Calculated properties

* Cu3Au-type Ni3In, uniaxial strain ∥ [001]: +2.4%, transverse dimensions constant: WC total magnetic moment per atom 0.18 μB/atom
* rhombohedral CdLa2VO6 [R-3], using the MgLa2VO6 cell parameters: PBEsol total magnetic moment per atom 0.10 μB/atom
* cubic Ba2RuBO6 [Fm-3m]: r²SCAN+SOC (remark: not the ground state) total magnetic moment per atom 0.30 μB/atom
* tetragonal MnZn3Te4 [P-42m], under biaxial strain of +1.6% in the (110) plane: HSE06 total magnetic moment per atom 0.00 μB/atom